First-principles data

1. GaN (10-10) surface, otherwise clean, reaction SiH3* → SiH2* + H* (decomposition of an adsorbed fragment; the group's H moves to a surface Ga atom that is three or more bonds from its site, and its Si atom bonds to a surface N atom that is two bonds from its site) at two bonded surface atoms (Ga-H and N-SiH3), 1.32 nm² surface cell: r2SCAN+rVV10 zero-point correction to the activation barrier -0.05 eV, ZPE(final state) − ZPE(initial state) -0.02 eV
2. SiO2(101) surface (α-cristobalite) bearing 4.9 OH/nm² as single silanols, reaction O-Fe(C5H5)* + O3 → O-Fe(C5H5O3)* (oxidant's insertion; following O-H* + FeCp2 → O-Fe(C5H5)* + CpH; the grafted Fe is bonded to one O and one OH of the surface), 1.63 nm² surface cell: r2SCAN+rVV10 ZPE correction to the activation barrier, measured from an intermediate 0.01 eV, ZPE contribution to the saddle-point energy relative to the separated reactants 0.07 eV, zero-point energy correction to the adsorption energy before reaction 0.06 eV, ZPE contribution to the overall reaction energy, from the separated reactants to the product 0.13 eV
3. Cl-terminated Ge(001)-(2×1) except at the reaction site, reaction H2O(g) → OH* + H* (dissociative adsorption) at the two atoms of one dimer (bare Ge and bare Ge), 2.56 nm² surface cell: r2SCAN+rVV10 zero-point energy correction to the activation energy from the adsorbed state -0.17 eV, ZPE contribution to the saddle-point energy relative to the separated reactants -0.06 eV, zero-point energy correction to the adsorption energy before reaction 0.11 eV, ZPE contribution to the overall reaction energy, from the separated reactants to the product 0.00 eV
4. Si0.5Ge0.5(100)-(2×1), with one Cl on each dimer atom, etch step (*Si)2SiCl2 + HCl(g) → (*Si)SiCl3 + *SiH (HCl breaking the Si-Si back bond; once the site has reacted with 1 Cl2), at the Si that starts bonded to Cl at 2.04, Cl at 2.06, Si at 2.33 and Si at 2.33 Å, whose 2.33 Å bond breaks, 1.22 nm² cell: r2SCAN+rVV10 (remark: includes the strain of a crowded layer; one random arrangement of the alloy) ZPE correction to the activation energy from the adsorbed state -0.08 eV, vibrational zero-point correction to the saddle-point energy relative to the infinitely separated reactants -0.06 eV, ZPE correction to the reactant adsorption energy 0.03 eV, ZPE(product) − ZPE(separated reactants) 0.07 eV
5. (0001) face of β-Si3N4 bearing 6.0 NH2 and 6.0 NH per 100 Å², reaction Ta-N-H* + AlCl3 → Ta-N-AlCl2* + HCl (next cycle's ligand exchange; following N-H* + TaCl5 → N-TaCl4* + HCl and then N-TaCl4* + NH3 → N-TaCl3(NH2)* + HCl and then N-TaCl3(NH2)* + NH3 → N-TaCl2(NH2)2* + HCl and then N-TaCl2(NH2)2* + NH3 → N-TaCl(NH2)3* + HCl and then N-TaCl(NH2)3* + NH3 → N-Ta(NH2)4* + HCl; the grafted Ta is bonded to one NH of the surface), 1.50 nm² supercell: r2SCAN+rVV10 zero-point correction to the activation barrier (from an intermediate) -0.14 eV, ΔE_ZPE of the TS, referenced to infinitely separated reactants -0.06 eV, zero-point energy correction to the adsorption energy before reaction 0.03 eV, zero-point contribution to the reaction energy, with reactants and products each at infinite separation -0.10 eV
6. (10-10) surface of AlN, otherwise clean, reaction Al(CH3)2* + H* → AlCH3* + CH4(g) (elimination from an adsorbed fragment; the group's CH3 leaves with the other site's H) at two bonded surface atoms (Al-H and N-Al(CH3)2), 1.23 nm² supercell: r2SCAN+rVV10 (remark: the saddle covers only a later part of the step; the surface rearranged as it relaxed) zero-point correction to the activation barrier (from the start of the path) -0.08 eV